Simulation summary

| Formula | Symmetry | System | Functional | Remark | Result |
|---|---|---|---|---|---|
| GaAs | F-43m | Ge on Ga's site at the Ga core of the perfect 60° dislocation, Burgers vector 1/2⟨110⟩, line along ⟨110⟩, glide plane (111), core structure: glide set, with a 5/7 ring and a single period, one defect per 16.0 Å of line | HSE06 on r2SCAN geometries | not checked against measurements | most stable charge state (at the core, Fermi level at mid-gap) -1 e; most stable charge state (in the bulk, Fermi level at mid-gap) 1 e |
| baddeleyite-type hafnium(IV) oxide | - | Al(Hf)–Al(Hf) center, net spin 0 μB at charge 0 and 1 μB at charge -1, in a metastable form at charge -1 | HISS | a lower electronic state was found; one charge is never the lowest (negative U); one vibration describes it poorly; from an extrapolated curve; such barriers missed their lab check, and real ones can be far lower | classical capture barrier from the configuration-coordinate curves (electron capture at charge 0) 0.10 eV; Marcus capture barrier (electron capture at charge 0) 0.04 eV |
| α-cristobalite SiO2(101) with 4.9 single silanols per nm² | - | band of the symmetric C-H stretch of CH3 bonded to C (2 modes per cell) at the reacting site after the step O-H* + Ru(EtCp)(dmpd) → O-Ru(dmpd)* + EtCpH (dmpd = 2,4-dimethylpentadienyl), 1.6 nm² cell | r2SCAN+rVV10 | the product may have lower forms | mean length of the stretching bonds 1.094 Å; Cartesian force constant between the bond's two atoms (along the bond) 29.5 eV/Å² |
| gaseous Ta(CH2SiMe3)Cl4 | - | name: tetrachloro(trimethylsilylmethyl)tantalum | binary-encounter-Bethe (BEB) theory on Hartree-Fock orbitals with an ωB97M-V threshold | not checked against measurements | total electron-impact ionization cross section at 100 eV 28.5 Å²; total electron-impact ionization cross section at 200 eV 22.3 Å²; total electron-impact ionization cross section at 500 eV 12.9 Å²; total electron-impact ionization cross section at 1000 eV 7.79 Å² |
| 2H-MoS2 (P63/mmc) with Hf on 4.17% of the Mo sites (7.7×10²⁰ cm⁻³) | - | bulk layered crystal, periodic array of neutral dopants, at the undoped r2SCAN+rVV10 lattice, no spin-orbit coupling | HSE06 on r2SCAN+rVV10 geometries | not checked against measurements; one dopant per cell can't show mixed charge states | number of free carriers per dopant in the host's bands 0.00 |
| amorphous mixed oxide of indium, gallium and zinc in the atomic proportions 1:3:2 | - | O atom (bonded to 1 In, 1 Ga and 2 Zn; 3.05 Å from the defect) at an O vacancy (charge +2; the missing O was bonded to 1 In and 2 Ga; nearest metals In at 2.2 Å, Ga at 2.4 Å, Ga at 2.8 Å, Ga at 2.9 Å and Zn at 3.0 Å) | LAK on r2SCAN geometries | such values missed their lab check; a learned potential made the glass | quadrupole coupling C_Q of ¹⁷O 1.91 MHz |
| interstitial H atom near the interface of a SiO2 layer on Ge(001) | - | 7.2 Å into the Ge from interface 2, bonded to 2 Ge at charge +1, bonded to 1 Ge at charge -1 | hybrid DFT (HSE06) | one site in one model; a metastable level; this method missed its lab check | vertical level above valence band of Ge (charge +1 to 0) 0.53 eV; relaxation energy after the vertical transition (charge +1 to 0) 0.07 eV; vertical level above valence band of Ge (charge 0 to +1) 0.39 eV; relaxation energy after the vertical transition (charge 0 to +1) 0.07 eV; mass-weighted displacement ΔQ between the charge states (+1/0) 1.9 amu^½ Å |
| slab of Si0.5Ge0.5(100) with OH and H bonded to the Si and Ge atoms of each dimer, respectively, on alternating sides of the row | - | etch step (*GeH)(*Si)2Si(OH) + HCl(g) → (*GeH)(*Si)2SiCl + H2O(g) (HCl replacing OH), at the Si that starts bonded to O at 1.66, Si at 2.35, Si at 2.36 and Ge at 2.47 Å, whose 1.66 Å bond breaks, 1.22 nm² cell | HSE06-D3(BJ)//r2SCAN+rVV10 | its k-points omit Γ, so the gap may be too wide; one random arrangement of the alloy | lowest unoccupied level of the slab (after the step, with any gaseous product gone, relative to vacuum) -3.28 eV |
| beta-gallium sesquioxide | No. 12 | Mg(Ga)–Cl(O) center, charge +1, spin 1/2, on the O site with 3 Ga at a mean 1.91 Å and the Ga site with 6 O at a mean 2.00 Å, about C1 symmetry, nucleus: Ga with 6 O at 1.93 to 2.09 Å, 2.09 Å from the atom with the most spin | PBEsol on HSE06 geometries | - | quadrupole coupling eQVzz/h of ⁶⁹Ga 11.9 MHz; net spin on the atom (in its Voronoi cell) -0.005 electrons |
| a-InGaZnO4 | - | O atom (bonded to 2 In and 1 Ga; 2.88 Å from the defect) at an O vacancy with one H 3.5 Å away (charge -1; as H on metal; the missing O was bonded to 3 In and 1 Ga; the metals nearest to the vacant site are In at 1.6 Å, In at 1.8 Å, In at 2.2 Å, Zn at 3.5 Å and Ga at 3.6 Å) | DFT (r2SCAN) | not checked against measurements; a learned potential made the glass; metals trap two of the electrons, and in HSE06 such forms are almost never as stable as charge +1; without the cell's charged background, about 0.2 eV higher per unit of positive charge; with the core hole its sign may differ | initial-state O 1s binding-energy shift (relative to its element's mean in the defect-free film) -0.57 eV; initial-state O 1s binding-energy shift (relative to the same atom without the defect) 0.00 eV |
| α-aluminum(III) oxide | - | H(i)–Ga(Al) center, net spin 0 μB at charge -1 and 1 μB at charge -2 | DD-r2SCAN | - | transition level above valence band (-1/-2) 8.99 eV; transition level below conduction band (-1/-2) 1.16 eV |
| Na-Sc co-doped wurtzite ZnO with 8.33% Na and 8.33% Sc on the cation sites | - | stress-free, one quasi-random Zn40Na4Sc4O48 cell | r2SCAN+rVV10 | - | effective coordination number of O 3.8; mean bond length of O 1.979 Å |